Simulation summary

## clean Ru(0001), reaction Hf(NEtMe)4 → C12H31HfN4* + H* (by C-H scission; Hf(NEtMe)4 = tetrakis(ethylmethylamido)hafnium) at a full inhibitor layer of (dimethylamino)trimethylsilane (bound by SiMe3(NMe2) → SiC5H14N* + ½ H2; 1.9 per nm²), 1.57 nm² supercell, gas pressure 10 Pa
transition-state theory on r²SCAN+rVV10 results
remark: not checked against measurements; an unconfirmed saddle; the inhibitors move aside, over an unknown barrier; with estimated vibrations
Arrhenius activation energy of the reaction from the adsorbed state (250 °C): 0.46 eV
log10 of the prefactor of the reaction from the adsorbed state in s⁻¹ (250 °C): 9.7
log10 of the rate constant of the reaction from the adsorbed state in s⁻¹ (250 °C): 5.3
log10 of the reverse rate constant in s⁻¹ (250 °C): 5.0
log10 of the reaction probability per collision (250 °C): -9.4

## a-Al₂O₃ with an OH site density of 7.2 sites/nm², reaction O-H* + MoO2Cl2 → O-MoO2Cl* + HCl at a full inhibitor layer of tris(dimethylamino)(methyl)silane (bound by SiMe(NMe2)3 + H* → SiC5H15N2* + C2H7N; 1.8 per nm²), less one molecule per cell,, 1.11 nm² supercell, gas pressure 10 Pa
transition-state theory on HSE06-D3(BJ)//r²SCAN+rVV10 results
remark: not checked against measurements; one patch of a glass that a learned potential made; other bonds change too; the slab has a lower form; with estimated vibrations
Arrhenius activation energy of the reaction from the adsorbed state (400 °C): 0.48 eV
log10 of the rate constant of the reaction from the adsorbed state in s⁻¹ (400 °C): 9.6
log10 of the reverse rate constant in s⁻¹ (400 °C): 8.7
Arrhenius activation energy of desorption of the gaseous product (400 °C): 0.67 eV
log10 of the rate constant of desorption of the gaseous product in s⁻¹ (400 °C): 10.6
log10 of the reaction probability per collision (400 °C): 0.0

## clean W(110), reaction Mo(CO)6 → Mo(CO)5* + CO* at a full inhibitor layer of 1,3-dimethylimidazol-2-ylidene (bound by IMe → C5H7N2* + ½ H2; 3.4 per nm²), 1.48 nm² supercell, gas pressure 10 Pa
transition-state theory on rev-vdW-DF2//r²SCAN+rVV10 results
remark: not checked against measurements; from a constrained structure, not a true saddle; other bonds change too; the top may be a constrained point on the way into the layer; with estimated vibrations
Arrhenius activation energy of the reaction from the adsorbed state (250 °C): 0.09 eV
log10 of the rate constant of the reaction from the adsorbed state in s⁻¹ (250 °C): 11.2
log10 of the reverse rate constant in s⁻¹ (250 °C): -5.6
log10 of the reaction probability per collision (250 °C): -2.0

## amorphous SiO2 with 4.1 OH per nm², reaction O-H* + HfCp(NMe2)3 → O-Hf(C5H5)(NMe2)2* + HNMe2 (HfCp(NMe2)3 = (cyclopentadienyl)tris(dimethylamido)hafnium) at a full inhibitor layer of acetic acid (bound by AcOH + OH* → C2H3O2* + H2O; 3.4 per nm²), 1.45 nm² cell, gas at 10 Pa
transition-state theory on optB88-vdW//r²SCAN+rVV10 results
remark: not checked against measurements; an unconfirmed saddle; one patch of a glass that a learned potential made; the slab has a lower form; with estimated vibrations
Arrhenius activation energy of the reaction from the adsorbed state (250 °C): 0.71 eV
log10 of the rate constant of the reaction from the adsorbed state in s⁻¹ (250 °C): 3.4
log10 of the reverse rate constant in s⁻¹ (250 °C): 12.4
log10 of the reaction probability per collision (250 °C): -6.9

## amorphous Si3N4 with 4.3 NH2 and 4.3 NH per nm², reaction N-H* + HfCl4 → N-HfCl3* + HCl at a full inhibitor layer of CF3COOH (bound by CF3COOH + NH2* → C2O2F3* + NH3; 3.4 per nm²), 1.16 nm² cell, gas at 10 Pa
transition-state theory on rev-vdW-DF2//r²SCAN+rVV10 results
remark: not checked against measurements; from a constrained structure, not a true saddle; its edge-sharing tetrahedra may be unusually reactive; one patch of a glass that a learned potential made; the slab has a lower form; with estimated vibrations
Arrhenius activation energy of the reaction from the adsorbed state (250 °C): 1.31 eV
log10 of the rate constant of the reaction from the adsorbed state in s⁻¹ (250 °C): 0.5
log10 of the reverse rate constant in s⁻¹ (250 °C): 11.4
log10 of the reaction probability per collision (250 °C): -11.8

## clean amorphous HfO₂, reaction [C4H9S]* + MoCl5 → Cl* + [C4H9S]MoCl4 at a full inhibitor layer of butanethiol (bound by BuSH → C4H9S* + H*; 0.8 per nm²), 1.19 nm² supercell, gas pressure 10 Pa
transition-state theory on r²SCAN+rVV10 results
remark: not checked against measurements; one patch of a glass that a learned potential made; with estimated vibrations
Arrhenius activation energy of the reaction from the adsorbed state (400 °C): 1.39 eV
log10 of the prefactor of the reaction from the adsorbed state in s⁻¹ (400 °C): 13.2
log10 of the rate constant of the reaction from the adsorbed state in s⁻¹ (400 °C): 2.8
log10 of the reverse rate constant in s⁻¹ (400 °C): 8.1
Arrhenius activation energy of desorption of the gaseous product (400 °C): 1.06 eV
log10 of the prefactor of desorption of the gaseous product in s⁻¹ (400 °C): 18.6

## bare Cu(111), reaction Hf(NO3)4 → HfN4O12* (with its ring open) at a full inhibitor layer of acetic acid (bound by AcOH → C2H3O2* + ½ H2; 6.7 per nm²), less one molecule per cell,, 1.48 nm² cell, gas at 10 Pa
transition-state theory on rev-vdW-DF2//r²SCAN+rVV10 results
remark: not checked against measurements; the inhibitors move aside, over an unknown barrier; the top may be a constrained point on the way into the layer; with estimated vibrations
Arrhenius activation energy of the reaction from the adsorbed state (250 °C): 0.67 eV
log10 of the rate constant of the reaction from the adsorbed state in s⁻¹ (250 °C): 6.6
log10 of the reverse rate constant in s⁻¹ (250 °C): 0.2
log10 of the reaction probability per collision (250 °C): -6.6

## amorphous MoO3 with 4.1 OH per nm² (a model of molybdenum's native oxide), reaction O-H* + HfCl4 → O-HfCl3* + HCl at a full inhibitor layer of (dimethylamino)trimethylsilane (bound by SiMe3(NMe2) + H* → SiC3H9* + C2H7N; 2.7 per nm²), less one molecule per cell,, 1.46 nm² cell, gas at 10 Pa
transition-state theory on r²SCAN+rVV10 results
remark: not checked against measurements; a surface atom is drawn up, over an unknown barrier; an unconfirmed saddle; one patch of a glass that a learned potential made; with estimated vibrations
Arrhenius activation energy of the reaction from the adsorbed state (250 °C): 0.68 eV
log10 of the prefactor of the reaction from the adsorbed state in s⁻¹ (250 °C): 13.1
log10 of the rate constant of the reaction from the adsorbed state in s⁻¹ (250 °C): 6.5
log10 of the reverse rate constant in s⁻¹ (250 °C): 12.3
log10 of the reaction probability per collision (250 °C): -0.2